Computed values

Formula & System & Method & Remark & Result \\
\hline
SiH3 adsorbed on Si-terminated C54-TiSi2(111) precovered with 7.3 Cl per nm² & 1.36 nm² cell & rev-vdW-DF2 & this method missed its lab check on clean surfaces; the surface itself rearranges; the layer rearranges into a lower form than its reference; an adsorbed state may be short-lived; the layer has a lower arrangement that the search missed; may include a further rebuilding of the surface & energy of formation from SiH₄(g) and H₂(g) -0.43 eV; adsorption energy difference from the bare surface (positive if weaker) -0.03 eV \\
amorphous InGaZnO4 (cooled at 270 K/ps) & O atom (bonded to 4 Zn at 1.89 to 2.10 Å), defect-free, quenched sample 6 & LAK on r²SCAN geometries & such values missed their lab check; a learned potential made the glass & ¹⁷O QCC (C_Q) -1.66 MHz \\
bare Mo(110) & bis(acetylacetonato)dioxomolybdenum adsorbed on a full inhibitor layer of acetylacetone (enol) (bound by Hacac → C5H7O2* + ½ H2; 3.3 per nm²), less one molecule per cell,, 1.54 nm² cell & transition-state theory on optB88-vdW//r²SCAN+rVV10 & not checked against measurements; the inhibitors move aside, over an unknown barrier; with estimated vibrations & E_a(molecular desorption, 250 °C) in the Arrhenius rate law 2.54 eV; log10 of the molecular desorption rate constant in s⁻¹ at 150 °C -8.1; log10 of the molecular desorption rate constant in s⁻¹ at 250 °C -2.3; log10 of the molecular desorption rate constant in s⁻¹ at 350 °C 1.6 \\
Si(111) covered with adsorbed hydrogen & reaction Si3H8(g) + H* → Si2H5* + SiH4(g) (exchange with a surface group; the molecule's Si atom gives one of its own H atoms to the leaving group, and takes the surface's) at a surface Si atom, calculated in a cell of 1.15 square nanometers & r²SCAN+rVV10 & not checked against measurements; the saddle covers only part of the step & intrinsic activation energy (adsorbed state to transition state) 1.73 eV; energy of the transition state with respect to the infinitely separated reactants 1.44 eV; reverse activation energy relative to the adsorbed products 1.98 eV; overall barrier height including desorption, max(E_j − E_i) over all states i and later states j 1.73 eV \\